Calculated properties

Compound  Symmetry  Method  Result
Bi$_2$Au$_4$Ba$_3$  C2/m  r²SCAN+rVV10  DOS at E$_F$ with SOC 0.36 per eV per atom
V$_2$Ti$_2$C$_3$  C2/m  r2SCAN  electronic DOS at the Fermi energy 0.38 per eV per atom
Hf$_2$NiYN$_4$  Cmcm  r2SCAN  electric field gradient V$_{zz}$ at Y 9.54 ×10²¹ V/m²; Y quadrupolar asymmetry parameter η$_Q$ 0.15; electric field gradient V$_{zz}$ at Ni -4.43 ×10²¹ V/m²; Ni quadrupolar asymmetry parameter η$_Q$ 0.63; magnitude of the Ni quadrupole coupling constant 17.4 MHz; highest ν$_{NQR}$(Ni) 9.24 MHz
Ba2GaSn4  P21/m  r2SCAN  DOS at E$_F$ with SOC 0.27 per eV per atom
Fe$_3$MnTa$_2$  P6$_3$/mmc  r2SCAN  spontaneous magnetization 0.30 T; P(E$_F$) -1 %
C18H32CuN2O8P2  P-1  r²SCAN+rVV10 shifted to the HSE06 gap  refractive index in the long-wavelength limit 1.64; electronic dielectric constant 2.70; real part of the complex refractive index at 589 nm 1.67; optical birefringence (λ → ∞) 0.187; birefringence at 589 nm 0.209; Abbe number 38
PtRu$_3$Y$_2$Si$_4$  P$\bar{4}$m2  r2SCAN  mean ε2 over 800–2500 nm (interband only, no Drude term) 27
Al$_8$Cu$_4$Tb  I4/mmm  r2SCAN  imaginary dielectric function ε$_2$ (interband only) at 0.5 eV 78; imaginary dielectric function ε$_2$ (interband only) at 0.75 eV 76; imaginary dielectric function ε$_2$ (interband only) at 1 eV 51; imaginary dielectric function ε$_2$ (interband only) at 1.25 eV 49; imaginary dielectric function ε$_2$ (interband only) at 1.5 eV 39; imaginary dielectric function ε$_2$ (interband only) at 2 eV 33